Simulation summary

| Formula | Space group | Theory | D(E) averaged from about 0.4 eV below to about 0.4 eV above E_F [states/eV per atom] |
|---|---|---|---|
| Sn3AgHf5 | P63/mcm, #193 | OFR2 | 0.691 |